According to HSE06 on r²SCAN geometries, a Ga atom (bonded to 5 O; 3.04 Å from the defect) at interstitial H (charge +1; as a hydroxyl; nearest metals Ga at 2.4 Å, Ga at 2.5 Å, Ga at 2.6 Å, Ga at 3.0 Å and Ga at 3.4 Å) in amorphous In-Ga-O with In:Ga = 1:5 (remark: such values missed their lab check; a learned potential made the glass) has a ⁷¹Ga C_Q of 16.2 MHz.

At the r2SCAN meta-GGA level, a Ga atom (bonded to 6 O; 3.42 Å from the defect) at an O vacancy (charge +2; the missing O was bonded to 4 In; nearest metals In at 2.1 Å, In at 2.2 Å, In at 2.2 Å, In at 2.2 Å and Ga at 3.4 Å) in amorphous In-Ga-O with In:Ga = 1:1 (remark: such values missed their lab check; a learned potential made the glass) shows a ⁷¹Ga C_Q of 12.2 MHz and a η_Q of 0.71.

According to HSE06 on r²SCAN geometries, a Ga atom (bonded to 5 O; 3.96 Å from the defect) at an O vacancy (charge +2; the missing O was bonded to 4 Zn; nearest metals Zn at 2.2 Å, Zn at 2.6 Å, Zn at 2.8 Å, Ga at 3.1 Å and Zn at 3.3 Å) in amorphous Ga-Zn-O with Ga:Zn = 1:2 (remark: such values missed their lab check; a learned potential made the glass; includes a lasting rearrangement of the glass) has a ⁷¹Ga C_Q of -12.5 MHz.

According to LAK on r²SCAN geometries, a Ga atom (bonded to 5 O; to 6 O without the defect; 1.75 Å from the defect) at an O vacancy (charge 0; the missing O was bonded to 3 Ga; nearest metals Ga at 1.6 Å, Ga at 1.7 Å, Ga at 1.8 Å, Ga at 3.2 Å and Ga at 3.4 Å) in amorphous-phase Ga2O3 (remark: such values missed their lab check; a learned potential made the glass) has a ⁷¹Ga C_Q of -9.8 MHz.

According to HSE06 on r²SCAN geometries, a Ga atom (bonded to 4 O; 3.62 Å from the defect) at an O vacancy (charge 0; the missing O was bonded to 2 In, 1 Ga and 1 Zn; nearest metals Zn at 1.6 Å, Ga at 1.7 Å, In at 2.4 Å, In at 2.6 Å and In at 3.5 Å) in a-In–Ga–Zn–O with cation ratio In:Ga:Zn = 2:3:1 (remark: such values missed their lab check; a learned potential made the glass) has a ⁷¹Ga C_Q of -7.7 MHz.

At the HSE06 on r²SCAN geometries level, a Ga atom (bonded to 4 O; 3.27 Å from the defect) at an O vacancy holding one H (charge +1; as H on metal; the missing O was bonded to 1 Ga and 3 Zn; nearest metals Zn at 1.6 Å, Ga at 2.3 Å, Zn at 2.5 Å, Ga at 3.0 Å and Zn at 3.2 Å) in a-In–Ga–Zn–O with cation ratio In:Ga:Zn = 1:3:6 (remark: such values missed their lab check; a learned potential made the glass) shows a ⁷¹Ga C_Q of 10.7 MHz.

According to LAK on r²SCAN geometries, a Ga atom (bonded to 4 O; 3.33 Å from the defect) at an O vacancy holding one H (charge +1; as H on metal; the missing O was bonded to 2 Ga and 1 Zn; nearest metals Zn at 1.9 Å, Ga at 2.0 Å, Ga at 3.1 Å, Zn at 3.3 Å and Zn at 3.5 Å) in amorphous Ga-Zn oxide (Ga:Zn = 1:1) (remark: such values missed their lab check; a learned potential made the glass) has a ⁷¹Ga C_Q of -19.9 MHz.

At the r2SCAN meta-GGA level, a Ga atom (bonded to 4 O; 3.34 Å from the defect) at interstitial H (charge +1; as a hydroxyl; nearest metals In at 2.5 Å, In at 2.5 Å, In at 2.6 Å, In at 3.1 Å and Ga at 3.3 Å) in a-In–Ga–Zn–O with cation ratio In:Ga:Zn = 3:2:1 (remark: such values missed their lab check; a learned potential made the glass) shows a ⁷¹Ga C_Q of 21.4 MHz and a η_Q of 0.17.

According to HSE06 on r²SCAN geometries, a Ga atom (bonded to 4 O; 3.63 Å from the defect) at interstitial H (charge -1; as H on metal; nearest metals Zn at 1.7 Å, In at 1.9 Å, Zn at 2.5 Å, Ga at 2.9 Å and In at 3.2 Å) in a-In–Ga–Zn–O with cation ratio In:Ga:Zn = 5:1:3 (remark: such values missed their lab check; a learned potential made the glass; usually not the lowest form at this charge) has a ⁷¹Ga C_Q of 14.4 MHz.

According to r2SCAN meta-GGA, a Ga atom (bonded to 3 O and 1 H; to 4 O without the defect; 1.73 Å from the defect) at an O vacancy holding one H (charge +1; as H on metal; the missing O was bonded to 3 Ga; nearest metals Ga at 1.6 Å, Ga at 1.9 Å, Ga at 3.0 Å, Ga at 3.2 Å and Ga at 3.6 Å) in amorphous Ga-Zn oxide (Ga:Zn = 5:1) (remark: such values missed their lab check; a learned potential made the glass; includes a lasting rearrangement of the glass) has a ⁷¹Ga C_Q of -32.0 MHz and a η_Q of 0.36.

At the LAK on r²SCAN geometries level, a Ga atom (bonded to 5 O; 3.30 Å from the defect) at an O vacancy (charge +2; the missing O was bonded to 2 In and 1 Ga; nearest metals Ga at 2.0 Å, In at 2.1 Å, In at 2.5 Å, In at 3.0 Å and In at 3.2 Å) in amorphous In-Ga-O with In:Ga = 1:2 (remark: such values missed their lab check; a learned potential made the glass) shows a ⁷¹Ga C_Q of 16.0 MHz.

At the LAK on r²SCAN geometries level, a Ga atom (bonded to 4 O; 3.71 Å from the defect) at an O vacancy holding two H (charge +2; as one H on metal and a hydroxyl; the missing O was bonded to 2 Ga and 1 Zn; nearest metals Ga at 1.9 Å, Ga at 2.2 Å, Zn at 2.6 Å, Ga at 3.0 Å and Ga at 3.6 Å) in a-In–Ga–Zn–O with cation ratio In:Ga:Zn = 1:4:1 (remark: such values missed their lab check; a learned potential made the glass; the sign means little, as η is near 1) shows a ⁷¹Ga C_Q of 17.3 MHz.